DFT results

At the r²SCAN+rVV10 level, polar Pca2₁ HfO₂ containing Dy on 6.25% of cation sites together with compensating O-site vacancies on 1.56% of O sites (stress-free, one quasi-random Hf30Dy2O63 cell, uniform polarization reversal with oxygen crossing the cation planes, through Pbcm) (remark: 4f levels left out) shows a cell volume per cation at the saddle point of 32.79 Å3 and a theoretical bandgap (at the transition state) of 3.76 eV.
At the r²SCAN+rVV10 level, polar Pca2₁ HfO₂ containing Sr on 6.25% of cation sites together with compensating O-site vacancies on 3.12% of O sites ((111) film at 0% biaxial strain, one quasi-random Hf30Sr2O62 cell) shows a volume/cation of 33.63 Å3, a mean polar displacement of the anions from their fluorite sites of 0.279 Å and a half the trace of the in-plane stress tensor (tensile positive) of 0.0 GPa.
According to r²SCAN+rVV10, Zr-doped Pca21 HfO₂, 25% of cation sites, with (100)-layered dopants occupying adjacent cation planes in sequence (stress-free, Hf24Zr8O64 cell) has a volume/cation of 33.29 Å3 and a mean polar displacement of the anions from their fluorite sites of 0.288 Å.
According to r²SCAN+rVV10, zinc blende ZnO with uncompensated vacancies on 2.08% of the O sites (stress-free, Zn48O47 cell) has a volume/cation of 23.15 Å3.
According to r²SCAN+rVV10, Y- and F-doped o-Hf₀.₅Zr₀.₅O₂ (Pca2₁), Y on 6.25% of cation sites and F on 3.12% of anion sites (stress-free, one quasi-random Hf15Zr15Y2O62F2 cell, lowest unconstrained path found for polarization reversal in 32 formula units) has a cell volume per cation at the saddle point of 33.61 Å3 and a theoretical bandgap (at the transition state) of 4.62 eV.
At the r²SCAN+rVV10 level, Mg-doped tetragonal (P42/nmc) HfO₂ with Mg on 3.12% of cation sites and compensating vacancies on 1.56% of O sites (clamped to the polar phase's (001) plane at 0% biaxial strain, in its own lowest orientation, one quasi-random Hf31MgO63 cell) (remark: the tetragonal cell is distorted, and is tetragonal only on average) shows a volume/cation of 33.22 Å3 and a half the trace of the in-plane stress tensor (tensile positive) of 0.4 GPa.
At the r²SCAN+rVV10 level, polar orthorhombic ZrO₂ (space group 29) with a cation-site Ti fraction of 6.25% ((001) film at -2% biaxial strain, one quasi-random Zr30Ti2O64 cell, uniform polarization reversal through the tetragonal structure) shows a cell volume per cation at the saddle point of 32.78 Å3 and a theoretical bandgap (at the transition state) of 3.56 eV.
At the r²SCAN+rVV10 level, polar orthorhombic HfO₂ (space group 29) with a cation-site Ti fraction of 12.5% ((111) film at +2% biaxial strain, one quasi-random Hf28Ti4O64 cell) shows a volume/cation of 33.42 Å3, a mean polar displacement of the anions from their fluorite sites of 0.225 Å and a half the trace of the in-plane stress tensor (tensile positive) of 4.7 GPa.